Calculated properties

Calculations on Y3GeTaCl5 (No. 11) with r2SCAN+rVV10 yield a formation energy of -1.98 eV/atom. With r2SCAN+rVV10, we obtain for GeRu2O7 (No. 15) a magnetic moment of 0.00 μB/atom. Calculations on MnAlZrO5 (Cc) with r2SCAN+U yield a volume of 10.3 Å³/atom. With r2SCAN+U, we obtain for Pd2NiF6 (No. 136) a density of 5.45 g/cm³ and an energy above competing phases of 16 meV/atom. Calculations on CoCuBa2N2 (No. 57) with DFT-r2SCAN yield a volume of 20.7 Å³/atom. With r2SCAN+rVV10, we obtain for a NbSbS3(101) slab (No. 62) a work function of 3.94 eV. Calculations on MnCoIrSi (F-43m) with DFT-r2SCAN yield a volume of 12.4 Å³/atom. With r2SCAN, by a search for non-collinear orders, we obtain for Fe2Mg8O11 (No. 21) a net moment with spins free to turn of 0.00 μB per formula unit. With DFT-r2SCAN, we obtain for In6B (No. 12) a volume of 23.9 Å³/atom. Calculations on HfMo2O6 (P21/c) with DFT-r2SCAN yield a density of 7.53 g/cm³, an energy above competing phases of 108 meV/atom and a cohesive energy of 6.42 eV/atom. Calculations on Fe6C (No. 162) with DFT-r2SCAN yield a magnetic moment of 2.21 μB/atom. Calculations on Al3Be2Rh6Ni2Co3 (No. 123) with DFT-PBEsol (remark: the magnetic order is undecided) yield a magnetic moment of 0.43 μB/atom. With DFT-r2SCAN, we obtain for Sc6Si (No. 2) (remark: the magnetic order is undecided) a magnetic moment of 0.14 μB/atom. With r2SCAN+rVV10, we obtain for TiSiOF6 (No. 14) a density of 3.27 g/cm³, an energy above competing phases of 103 meV/atom and a cohesive energy of 5.38 eV/atom. Calculations on Ti2RuO7 (P21/c) with r2SCAN+rVV10 yield a volume of 10.5 Å³/atom. With r2SCAN+rVV10, we obtain for the (0001) surface of Bi4As2Se3 (P-3m1) a surface energy of 0.16 J/m2.